At the r²SCAN level, orthorhombic CdBeS2 (Pna2_1) shows a maximum thickness-mode coupling k_t² for longitudinal bulk acoustic waves of 0.5 %, a highest longitudinal piezoelectric charge constant of 2.9 pC/N, a maximum longitudinal piezoelectric stress coefficient of 0.25 C/m², a largest thin-film transverse piezoelectric coefficient e31,f of 0.30 C/m², a highest longitudinal piezoelectric g constant of 35.5 mV m/N and a maximum piezoelectric energy-harvesting FOM (e31,f)²/(ε_0ε_r) of 1.1 GPa.
According to r²SCAN, cubic NbCoSn (F-43m) has a maximum thickness-mode coupling k_t² for longitudinal bulk acoustic waves of 3.8 %, a highest longitudinal piezoelectric charge constant of 12.5 pC/N, a maximum longitudinal piezoelectric stress coefficient of 1.79 C/m², a largest thin-film transverse piezoelectric coefficient e31,f of 2.02 C/m², a highest longitudinal piezoelectric g constant of 37.1 mV m/N and a maximum piezoelectric energy-harvesting FOM (e31,f)²/(ε_0ε_r) of 12.9 GPa.
At the r²SCAN level, Cd3Se2S (Cc) shows a maximum thickness-mode coupling k_t² for longitudinal bulk acoustic waves of 0.8 %, a highest longitudinal piezoelectric charge constant of 5.2 pC/N, a maximum longitudinal piezoelectric stress coefficient of 0.24 C/m², a largest thin-film transverse piezoelectric coefficient e31,f of 0.23 C/m², a highest longitudinal piezoelectric g constant of 58.7 mV m/N and a maximum piezoelectric energy-harvesting FOM (e31,f)²/(ε_0ε_r) of 0.6 GPa.
According to r2SCAN+U, with HSE06's ε∞, monoclinic Li2Al2CrSbO8 (Cm) has a maximum thickness-mode coupling k_t² for longitudinal bulk acoustic waves of 0.3 %, a highest longitudinal piezoelectric g constant of 16.1 mV m/N, a maximum piezoelectric energy-harvesting FOM (e31,f)²/(ε_0ε_r) of 1.3 GPa and a maximum thickness-shear mode (TSM) coupling k² of 0.9 %.
At the r²SCAN level, kappa-Ga2O3 shows a maximum thickness-mode coupling k_t² for longitudinal bulk acoustic waves of 2.0 %, a highest longitudinal piezoelectric charge constant of 7.1 pC/N, a maximum longitudinal piezoelectric stress coefficient of 0.95 C/m², a largest thin-film transverse piezoelectric coefficient e31,f of 0.85 C/m², a highest longitudinal piezoelectric g constant of 42.5 mV m/N and a maximum piezoelectric energy-harvesting FOM (e31,f)²/(ε_0ε_r) of 4.5 GPa.
According to r2SCAN+U, with HSE06's ε∞, monoclinic Ca4FeAl5Si6O24(OH)2 (Pm) has a maximum thickness-mode coupling k_t² for longitudinal bulk acoustic waves of 0.3 %, a highest longitudinal piezoelectric g constant of 21.9 mV m/N, a maximum piezoelectric energy-harvesting FOM (e31,f)²/(ε_0ε_r) of 0.9 GPa and a maximum thickness-shear mode (TSM) coupling k² of 1.0 %.
At the r²SCAN level, hexagonal BaZn(BO3)F (P-6) shows a maximum thickness-mode coupling k_t² for longitudinal bulk acoustic waves of 0.514 %, a highest longitudinal piezoelectric charge constant of 3.2 pC/N, a maximum longitudinal piezoelectric stress coefficient of 0.25 C/m², a largest thin-film transverse piezoelectric coefficient e31,f of 0.37 C/m², a highest longitudinal piezoelectric g constant of 40.3 mV m/N and a maximum piezoelectric energy-harvesting FOM (e31,f)²/(ε_0ε_r) of 1.8 GPa.
According to r2SCAN+U, with HSE06's ε∞, triclinic LaBi4Fe5O15 (P1) has a maximum thickness-mode coupling k_t² for longitudinal bulk acoustic waves of 26.7 %, a highest longitudinal piezoelectric g constant of 77.5 mV m/N, a maximum piezoelectric energy-harvesting FOM (e31,f)²/(ε_0ε_r) of 24.5 GPa and a maximum thickness-shear mode (TSM) coupling k² of 35.8 %.
At the r²SCAN level, orthorhombic AgCu2PS4 (Pmn2_1) shows a maximum thickness-mode coupling k_t² for longitudinal bulk acoustic waves of 0.7 %, a highest longitudinal piezoelectric charge constant of 3.3 pC/N, a maximum longitudinal piezoelectric stress coefficient of 0.29 C/m², a largest thin-film transverse piezoelectric coefficient e31,f of 0.28 C/m², a highest longitudinal piezoelectric g constant of 38.7 mV m/N and a maximum piezoelectric energy-harvesting FOM (e31,f)²/(ε_0ε_r) of 0.9 GPa.
According to r2SCAN, with HSE06's ε∞, K2V3O8 fresnoite has a maximum thickness-mode coupling k_t² for longitudinal bulk acoustic waves of 9.8 % and a highest longitudinal piezoelectric g constant of 302.3 mV m/N.
At the r2SCAN+rVV10 level, tetragonal ordered MgTe0.75Se0.25 (P-4m2) shows a maximum thickness-mode coupling k_t² for longitudinal bulk acoustic waves of 0.9 %, a highest longitudinal piezoelectric charge constant of 5.1 pC/N, a maximum longitudinal piezoelectric stress coefficient of 0.20 C/m², a largest thin-film transverse piezoelectric coefficient e31,f of 0.19 C/m², a highest longitudinal piezoelectric g constant of 78.1 mV m/N and a maximum piezoelectric energy-harvesting FOM (e31,f)²/(ε_0ε_r) of 0.6 GPa.
At the r²SCAN level, hawleyite (CdS) shows a maximum thickness-mode coupling k_t² for longitudinal bulk acoustic waves of 1.5 %, a highest longitudinal piezoelectric charge constant of 6.6 pC/N, a maximum longitudinal piezoelectric stress coefficient of 0.34 C/m², a largest thin-film transverse piezoelectric coefficient e31,f of 0.33 C/m², a highest longitudinal piezoelectric g constant of 78.8 mV m/N and a maximum piezoelectric energy-harvesting FOM (e31,f)²/(ε_0ε_r) of 1.3 GPa.
At the r2SCAN+U, with HSE06's ε∞ level, monoclinic Ni2Co(PO4)2 (P2_1) shows a maximum thickness-mode coupling k_t² for longitudinal bulk acoustic waves of 0.1 %, a highest longitudinal piezoelectric g constant of 8.0 mV m/N, a maximum piezoelectric energy-harvesting FOM (e31,f)²/(ε_0ε_r) of 0.8 GPa and a maximum thickness-shear mode (TSM) coupling k² of 0.2 %.
At the r²SCAN level, Li2CaSiS4 (I-42m) shows a maximum thickness-mode coupling k_t² for longitudinal bulk acoustic waves of 0.3 %, a highest longitudinal piezoelectric charge constant of 3.3 pC/N, a maximum longitudinal piezoelectric stress coefficient of 0.15 C/m², a largest thin-film transverse piezoelectric coefficient e31,f of 0.53 C/m², a highest longitudinal piezoelectric g constant of 31.7 mV m/N and a maximum piezoelectric energy-harvesting FOM (e31,f)²/(ε_0ε_r) of 2.6 GPa.
At the r2SCAN+U, with HSE06's ε∞ level, tetragonal MgFe3Cr8O16 (P-4m2) shows a maximum thickness-mode coupling k_t² for longitudinal bulk acoustic waves of 0.0 %, a highest longitudinal piezoelectric g constant of 4.3 mV m/N, a maximum piezoelectric energy-harvesting FOM (e31,f)²/(ε_0ε_r) of 0.2 GPa and a maximum thickness-shear mode (TSM) coupling k² of 0.1 %.
At the r²SCAN level, α-BiB3O6 (C2) shows a maximum thickness-mode coupling k_t² for longitudinal bulk acoustic waves of 21.6 %, a highest longitudinal piezoelectric charge constant of 39.3 pC/N, a maximum longitudinal piezoelectric stress coefficient of 1.12 C/m², a largest thin-film transverse piezoelectric coefficient e31,f of 0.93 C/m², a highest longitudinal piezoelectric g constant of 561.2 mV m/N and a maximum piezoelectric energy-harvesting FOM (e31,f)²/(ε_0ε_r) of 10.9 GPa.
According to r2SCAN+rVV10, tetragonal AgMg2GaTe4 (I-42m) has a maximum thickness-mode coupling k_t² for longitudinal bulk acoustic waves of 0.2 %, a highest longitudinal piezoelectric charge constant of 2.6 pC/N, a maximum longitudinal piezoelectric stress coefficient of 0.10 C/m², a largest thin-film transverse piezoelectric coefficient e31,f of 0.11 C/m², a highest longitudinal piezoelectric g constant of 32.8 mV m/N and a maximum piezoelectric energy-harvesting FOM (e31,f)²/(ε_0ε_r) of 0.2 GPa.
At the r²SCAN level, orthorhombic Ba4Lu6O13 (Iba2) shows a maximum thickness-mode coupling k_t² for longitudinal bulk acoustic waves of 0.6 %, a highest longitudinal piezoelectric charge constant of 2.2 pC/N, a maximum longitudinal piezoelectric stress coefficient of 0.40 C/m², a largest thin-film transverse piezoelectric coefficient e31,f of 0.48 C/m², a highest longitudinal piezoelectric g constant of 15.8 mV m/N and a maximum piezoelectric energy-harvesting FOM (e31,f)²/(ε_0ε_r) of 1.4 GPa.
At the r2SCAN+rVV10, with HSE06's ε∞ level, tetragonal Mg4MnTe5 (I-4) shows a maximum thickness-mode coupling k_t² for longitudinal bulk acoustic waves of 0.5 %, a highest longitudinal piezoelectric g constant of 62.9 mV m/N, a maximum piezoelectric energy-harvesting FOM (e31,f)²/(ε_0ε_r) of 0.3 GPa and a maximum thickness-shear mode (TSM) coupling k² of 1.4 %.
According to r²SCAN, orthorhombic Sc2TiO5 (Amm2) has a maximum thickness-mode coupling k_t² for longitudinal bulk acoustic waves of 0.8 %, a highest longitudinal piezoelectric charge constant of 3.5 pC/N, a maximum longitudinal piezoelectric stress coefficient of 0.56 C/m², a largest thin-film transverse piezoelectric coefficient e31,f of 0.61 C/m², a highest longitudinal piezoelectric g constant of 21.5 mV m/N and a maximum piezoelectric energy-harvesting FOM (e31,f)²/(ε_0ε_r) of 2.8 GPa.
According to r2SCAN+rVV10, with HSE06's ε∞, monoclinic K2TlGdI6 (C2) has a maximum thickness-mode coupling k_t² for longitudinal bulk acoustic waves of 0.5 %, a highest longitudinal piezoelectric g constant of 90.6 mV m/N, a maximum piezoelectric energy-harvesting FOM (e31,f)²/(ε_0ε_r) of 0.1 GPa and a maximum thickness-shear mode (TSM) coupling k² of 0.5 %.
According to r²SCAN, tetragonal ZnInAlS4 (I-4) has a maximum thickness-mode coupling k_t² for longitudinal bulk acoustic waves of 1.13 %, a highest longitudinal piezoelectric charge constant of 4.1 pC/N, a maximum longitudinal piezoelectric stress coefficient of 0.28 C/m², a largest thin-film transverse piezoelectric coefficient e31,f of 0.26 C/m², a highest longitudinal piezoelectric g constant of 53.9 mV m/N and a maximum piezoelectric energy-harvesting FOM (e31,f)²/(ε_0ε_r) of 1.0 GPa.
According to r²SCAN, monoclinic Li2Ga7 (Cm) has a maximum thickness-mode coupling k_t² for longitudinal bulk acoustic waves of 0.3 %, a highest longitudinal piezoelectric charge constant of 3.1 pC/N, a maximum longitudinal piezoelectric stress coefficient of 0.28 C/m², a largest thin-film transverse piezoelectric coefficient e31,f of 0.27 C/m², a highest longitudinal piezoelectric g constant of 11.8 mV m/N and a maximum piezoelectric energy-harvesting FOM (e31,f)²/(ε_0ε_r) of 0.3 GPa.
According to r²SCAN, hexagonal Ga(IO3)3 (P6_3) has a maximum thickness-mode coupling k_t² for longitudinal bulk acoustic waves of 40.6 %, a highest longitudinal piezoelectric charge constant of 38.0 pC/N, a maximum longitudinal piezoelectric stress coefficient of 1.39 C/m², a largest thin-film transverse piezoelectric coefficient e31,f of 0.18 C/m², a highest longitudinal piezoelectric g constant of 376.9 mV m/N and a maximum piezoelectric energy-harvesting FOM (e31,f)²/(ε_0ε_r) of 0.3 GPa.
According to r2SCAN+U, with PBEsol+U's ε∞, SrBiMnFeO6 (R3) has a maximum thickness-mode coupling k_t² for longitudinal bulk acoustic waves of 7.4 %, a highest longitudinal piezoelectric g constant of 30.1 mV m/N, a maximum piezoelectric energy-harvesting FOM (e31,f)²/(ε_0ε_r) of 7.9 GPa and a maximum thickness-shear mode (TSM) coupling k² of 7.1 %.
According to r2SCAN+U+rVV10, with HSE06's ε∞, triclinic Fe7Ti5O18 (P1) has a maximum thickness-mode coupling k_t² for longitudinal bulk acoustic waves of 0.4 %, a highest longitudinal piezoelectric g constant of 15.8 mV m/N, a maximum piezoelectric energy-harvesting FOM (e31,f)²/(ε_0ε_r) of 1.1 GPa and a maximum thickness-shear mode (TSM) coupling k² of 1.1 %.
According to r²SCAN, ZnO has a maximum thickness-mode coupling k_t² for longitudinal bulk acoustic waves of 8.0 %, a highest longitudinal piezoelectric charge constant of 11.9 pC/N, a maximum longitudinal piezoelectric stress coefficient of 1.28 C/m², a largest thin-film transverse piezoelectric coefficient e31,f of 1.31 C/m², a highest longitudinal piezoelectric g constant of 109.5 mV m/N and a maximum piezoelectric energy-harvesting FOM (e31,f)²/(ε_0ε_r) of 18.4 GPa.
At the r²SCAN level, wurtsalt ZnZrN2 (P3m1) shows a maximum thickness-mode coupling k_t² for longitudinal bulk acoustic waves of 3.7 %, a highest longitudinal piezoelectric charge constant of 12.0 pC/N, a maximum longitudinal piezoelectric stress coefficient of 2.29 C/m², a largest thin-film transverse piezoelectric coefficient e31,f of 2.73 C/m², a highest longitudinal piezoelectric g constant of 30.1 mV m/N and a maximum piezoelectric energy-harvesting FOM (e31,f)²/(ε_0ε_r) of 17.7 GPa.
At the r²SCAN level, orthorhombic MgSnN2 shows a maximum thickness-mode coupling k_t² for longitudinal bulk acoustic waves of 7.8 %, a highest longitudinal piezoelectric charge constant of 8.8 pC/N, a maximum longitudinal piezoelectric stress coefficient of 1.31 C/m², a largest thin-film transverse piezoelectric coefficient e31,f of 1.06 C/m², a highest longitudinal piezoelectric g constant of 81.1 mV m/N and a maximum piezoelectric energy-harvesting FOM (e31,f)²/(ε_0ε_r) of 11.3 GPa.
According to r2SCAN+rVV10, with PBEsol's ε∞, Gd4Al4O11 (Pm) has a maximum thickness-mode coupling k_t² for longitudinal bulk acoustic waves of 0.2 %, a highest longitudinal piezoelectric g constant of 6.8 mV m/N, a maximum piezoelectric energy-harvesting FOM (e31,f)²/(ε_0ε_r) of 1.4 GPa and a maximum thickness-shear mode (TSM) coupling k² of 0.6 %.
At the r2SCAN, with HSE06's ε∞ level, orthorhombic NaO3 (Imm2) shows a maximum thickness-mode coupling k_t² for longitudinal bulk acoustic waves of 14.9 %, a highest longitudinal piezoelectric g constant of 464.4 mV m/N, a maximum piezoelectric energy-harvesting FOM (e31,f)²/(ε_0ε_r) of 6.6 GPa and a maximum thickness-shear mode (TSM) coupling k² of 21.0 %.
According to r²SCAN, GaAlSb2 (P-4m2) has a maximum thickness-mode coupling k_t² for longitudinal bulk acoustic waves of 0.3 %, a highest longitudinal piezoelectric charge constant of 2.4 pC/N, a maximum longitudinal piezoelectric stress coefficient of 0.20 C/m², a largest thin-film transverse piezoelectric coefficient e31,f of 0.18 C/m², a highest longitudinal piezoelectric g constant of 19.3 mV m/N and a maximum piezoelectric energy-harvesting FOM (e31,f)²/(ε_0ε_r) of 0.3 GPa.